DFT results

compound	theory	remark	result
monolayer PbI2 on Pd(111)	r2SCAN+rVV10 with HSE06 band edges	the sheet didn't stay whole; this method failed a lab check: a barrier's change between two contacts, against spectra	E_c − E_F at the interface 0.67 eV
monolayer bismuth selenide in contact with Ti₃C₂Cl₂	r2SCAN+rVV10 with HSE06 band edges	this method failed a lab check: a barrier's change between two contacts, against spectra	E_c − E_F at the interface -0.731 eV
arsenic (0001) [R3̄m] on silica (101) [I4̄2d]	r2SCAN+rVV10 with HSE06 band edges	this method failed a lab check: a barrier's change between two metals on one substrate	E_c − E_F at the interface 2.26 eV; E_F − E_v at the interface 5.57 eV
Fm-3m Rh(100) on I23 Bi12GeO20(100)	r2SCAN+rVV10 with HSE06 band edges	this method failed a lab check: a barrier's change between two metals on one substrate	E_c − E_F at the interface 0.92 eV
dimolybdenum carbide (010) [Pbcn] on silicon disulfide (010) [Ibam]	r2SCAN+rVV10 with HSE06 band edges	this method failed a lab check: a barrier's change between two metals on one substrate	E_c − E_F at the interface 1.52 eV; E_F − E_v at the interface 2.35 eV
amorphous Ti0.8La0.2O1.9 on GaN	r2SCAN with hybrid band edges	a learned potential made the glass; this method failed a lab check: barrier for electrons	conduction band offset (barrier for electrons) 0.793 eV
copper (111) bonded to lanthanum scandate (010)	r2SCAN+rVV10 with HSE06 band edges	-	E_c − E_F at the interface 2.95 eV
cadmium telluride (001)–holmium interface	r2SCAN with HSE06 band edges	this method failed a lab check: a barrier's change between two contacts on one III–V crystal; this method failed a lab check: a barrier's change between two nitrides or other such compounds on Si or Ge; 4f levels left out	E_c − E_F at the interface -0.19 eV; E_F − E_v at the interface 1.43 eV